Computed values

With r²SCAN, we obtain for a neutral native Sb interstitial (Sb_i) in Ra2MgSb2 (Ibam, #72) (simulation box of 30 atoms) a largest shift of a host atom of 0.447 Å.
Calculations on a Fe substitutional on Al (Fe_Al) in gamma-TiAl (1/16 substitution) with DFT-LDA yield a density of states within about 0.4 eV of the Fermi level of 0.902 states/eV per atom.
Calculations on neutral interstitial O (O_i) in Pd3Ni3GeSi5 (P4mm, #99) (vs. pure elements, 48 atoms/cell) with r²SCAN yield a formation energy of 0.36 eV.
With LAK, we obtain for HfTa2Cr8Al (P3m1, #156) a density of states within about 0.4 eV of the Fermi level of 0.669 states/eV per atom.
With HSE, we obtain for a Sb substitutional on Te (Sb_Te) (next to 4 Cd) in Mg3Cd3Se4Te2 (P3m1, #156) (1/8 substitution) (remark: doubtful: it includes the strain energy of another functional's geometry) a substitution energy of 1.79 eV.
Calculations on neutral antisite Sr on the Mg sublattice (Sr_Mg) in SrCa3Mg4 (P4/mmm, #123) (vs. pure elements, 32 atoms/cell) with OFR2 (remark: doubtful: it includes the strain energy of another functional's geometry) yield a formation energy of 0.55 eV.
With MS0, we obtain for W substituting for Ta (site 2 of 2) in LaLuTa2O8 (P2) (1 in 4) a net spin moment of the cell of 1 μB and a largest spin moment on one atom of 0.683 μB.
With r²SCAN, we obtain for a HfZr3N4(110) slab (P4/mmm, #123) (d_slab = 11.4 Å) a surface energy of 1.56 J/m2.
Calculations on Ca2LaTaO6 (R-3, #148) with HSE yield a calculated widest gap near the Fermi level of 5.374 eV and a calculated gap between filled and empty levels of 5.374 eV.
With GGA-PBEsol, we obtain for MgLa2Pt2Al3 (Cm, #8) an elastic Debye temperature of 245.4 K.
With SevenNet-0 (machine-learned potential), we obtain for an As substitutional on Se (As_Se) (site 2 of 3) in La3CuSiSe7 (P63, #173) (1/14 substitution) a substitution energy of 1.71 eV.
Calculations on a RbLiZnO2(100) slab (I-4m2, #119) (d_slab = 3.5 Å) with r²SCAN yield a calculated smallest direct gap of 2.386 eV.